Compound & System & Method & Remark & Result \\
\hline
clean W(110) & reaction AlEt3 → AlEt2* + Et* (AlEt3 = triethylaluminium) at a full inhibitor layer of (dimethylamino)trimethylsilane (bound by SiMe3(NMe2) → SiC5H14N* + ½ H2; 2.0 per nm²), 1.48 nm² supercell & rev-vdW-DF2//r²SCAN+rVV10 & not checked against measurements; the top may be a constrained point on the way into the layer & transition-state energy relative to the separated reactants 0.13 eV; transition-state destabilization by the inhibitor (positive if raised), inhibited minus uninhibited surface at their respective best sites 2.39 eV \\
Cu2O(100) with 5.6 bridging OH per nm² (a model of copper's native oxide) & reaction [C4H9S]* + MoCl5 → Cl* + [C4H9S]MoCl4 at a full inhibitor layer of butanethiol (bound by BuSH + OH* → C4H9S* + H2O; 5.6 per nm²), less one molecule per cell,, 1.43 nm² cell & rev-vdW-DF2//r²SCAN+rVV10 & not checked against measurements; from a constrained structure, not a true saddle; the products lie above the transition state & transition-state energy relative to the separated reactants 0.38 eV \\
non-crystalline SiO$_{2}$ with 4.1 surface OH groups per square nanometer & reaction [C4H12NSi]* + Mo(cht)(CO)3 → [C4H12NSi]Mo(cht)(CO)2* + CO (Mo(cht)(CO)3 = tricarbonyl(cycloheptatriene)molybdenum) at a full inhibitor layer of bis(dimethylamino)dimethylsilane (bound by SiMe2(NMe2)2 + H* → SiC4H12N* + C2H7N; 2.1 per nm²), less one molecule per cell,, 1.45 nm² supercell & rev-vdW-DF2//r²SCAN+rVV10 & not checked against measurements; a lower path may exist; from a constrained structure, not a true saddle; one patch of a glass that a learned potential made; the constraint may raise the top; the reference layer relaxed to a lower form; the slab has a lower form & transition-state energy relative to the separated reactants 1.32 eV; transition-state energy relative to the adsorbed state 2.05 eV \\
organosilicate glass (SiCOH) with two methyl groups to three Si (modelled as Si27C18O45H54) & reaction Si-O + H2S → Si-SH + H-O of one molecule with one Si-O bond, at one 1.63 Å bond picked for a low transition state, with the attacked Si bonded to 3 O and 1 C, and the leaving O to 2 Si at an angle of 140° to the bond & r²SCAN+rVV10 & barely checked against measurements; the glass is a bond-switching model; probably about 0.2 eV too low, to judge by coupled cluster on molecules & transition-state energy relative to the gas-phase molecule and pristine glass 1.38 eV; E$_{act}$ with respect to the molecule's most favorable state next to the bond 1.79 eV \\
clean TiN(100) & reaction Ru(EtCp)2 → C14H17Ru* + H* (by C-H scission, on the surface's metal atoms; Ru(EtCp)2 = bis(ethylcyclopentadienyl)ruthenium) at a full inhibitor layer of bis(dimethylamino)dimethylsilane (bound by SiMe2(NMe2)2 → SiC4H12N* + C2H6N*; 1.1 per nm²), less one molecule per cell,, 1.78 nm² supercell & r²SCAN+rVV10 & not checked against measurements; from a constrained structure, not a true saddle & transition-state energy relative to the separated reactants 0.21 eV; transition-state energy relative to the adsorbed state 1.35 eV; transition-state destabilization by the inhibitor (positive if raised), inhibited minus uninhibited surface at their respective best sites -0.11 eV \\
H-containing amorphous SiOCN (11 at.% H, simulated as Si$_{40}$O$_{40}$N$_{18}$C$_{10}$H$_{14}$) & reaction Si-C + H2 → Si-H + H-C of one molecule with one Si-C bond, at one 1.99 Å bond picked for a low transition state, with the attacked Si bonded to 2 O, 1 N and 1 C, and the leaving C to 4 Si at angles of 101°, 109° and 119° to the bond & PBE0-D3(BJ) on r²SCAN+rVV10 geometries & barely checked against measurements; the glass is a bond-switching model; other bonds change too; probably about 0.2 eV too low, to judge by coupled cluster on molecules & transition-state energy relative to the gas-phase molecule and pristine glass 1.79 eV; E$_{act}$ with respect to the molecule's most favorable state next to the bond 1.95 eV \\
non-crystalline Si$_{3}$N$_{4}$ with 4.3 surface NH$_{2}$ and 4.3 surface NH per square nanometer & reaction N-H* + Ru(acac)3 → N-Ru(acac)2* + Hacac (Ru(acac)3 = tris(acetylacetonato)ruthenium) at a full inhibitor layer of acetic acid (bound by AcOH + NH2* → C2H3O2* + NH3; 4.3 per nm²), less one molecule per cell,, 1.16 nm² supercell & rev-vdW-DF2//r²SCAN+rVV10 & not checked against measurements; from a constrained structure, not a true saddle; its edge-sharing tetrahedra may be unusually reactive; one patch of a glass that a learned potential made; the slab has a lower form & transition-state energy relative to the separated reactants 1.74 eV; transition-state energy relative to the adsorbed state 2.80 eV; transition-state destabilization by the inhibitor (positive if raised), inhibited minus uninhibited surface at their respective best sites 1.14 eV \\
non-crystalline Al$_{2}$O$_{3}$ with 7.2 surface OH groups per square nanometer & reaction O-H* + AlMe2(OiPr) → O-AlMe(OiPr)* + CH4 (AlMe2(OiPr) = isopropoxodimethylaluminium) at a full inhibitor layer of acetic acid (bound by AcOH + OH* → C2H3O2* + H2O; 5.4 per nm²), less one molecule per cell,, 1.11 nm² supercell & r²SCAN+rVV10 & not checked against measurements; one patch of a glass that a learned potential made; the reference layer relaxed to a lower form; the slab has a lower form & transition-state energy relative to the separated reactants -0.14 eV; transition-state energy relative to the adsorbed state 1.56 eV; transition-state destabilization by the inhibitor (positive if raised), inhibited minus uninhibited surface at their respective best sites 1.76 eV; ΔE$_{r}$ for forming the adsorbed products from the non-interacting reactants -0.80 eV; reaction energy including product desorption, relative to the separated reactants -1.04 eV \\
wurtzite CoO(0001) with 5.7 bridging OH per nm² (a model of cobalt's native oxide) & reaction MoO2Cl2 → MoO2Cl* + Cl*, 1.40 nm² cell & r²SCAN+rVV10 & this method missed its lab check on barriers; other bonds change too & transition-state energy relative to the separated reactants -2.48 eV \\
clean Mo(110) & reaction Mo(PhEt)2 → C16H19Mo* + H* (by C-H scission; Mo(PhEt)2 = bis(ethylbenzene)molybdenum) at a full inhibitor layer of bis(dimethylamino)dimethylsilane (bound by SiMe2(NMe2)2 → SiC6H17N2* + ½ H2; 2.0 per nm²), less one molecule per cell,, 1.54 nm² supercell & optB88-vdW//r²SCAN+rVV10 & not checked against measurements; a spectator ligand has slipped on or left its metal; a structure isn't fully relaxed & transition-state energy relative to the separated reactants -2.12 eV; transition-state destabilization by the inhibitor (positive if raised), inhibited minus uninhibited surface at their respective best sites 0.74 eV; ΔE$_{r}$ for forming the adsorbed products from the non-interacting reactants -2.60 eV \\
amorphous TiO2 with 4.1 OH per nm² & reaction Ru(tmm)(CO)3 → Ru(tmm)(CO)2* + CO (Ru(tmm)(CO)3 = tricarbonyl(trimethylenemethane)ruthenium) at a full inhibitor layer of acetylacetone (enol) (bound by Hacac + OH* → C5H7O2* + H2O; 2.0 per nm²), less one molecule per cell,, 1.46 nm² cell & r²SCAN+rVV10 & not checked against measurements; from a constrained structure, not a true saddle; one patch of a glass that a learned potential made & transition-state energy relative to the separated reactants 1.14 eV; transition-state energy relative to the adsorbed state 1.93 eV; transition-state destabilization by the inhibitor (positive if raised), inhibited minus uninhibited surface at their respective best sites 0.16 eV \\
amorphous MgSiO$_{3}$ network & reaction Si-O + H2O → Si-OH + H-O of one molecule with one Si-O bond, at one 1.55 Å bond chosen for a low-energy saddle point, where the Si under attack has 4 O neighbours and the leaving O has 1 Si and 1 Mg, its other bond lying at 151° to this one & r²SCAN on r²SCAN+rVV10 geometries & barely checked against measurements; a learned potential made the glass; other bonds change too; probably about 0.2 eV too low, to judge by coupled cluster on molecules; the search is unsure in glasses with a metal; the attacked bond doesn't fully break & transition-state energy relative to the gas-phase molecule and pristine glass 0.13 eV \\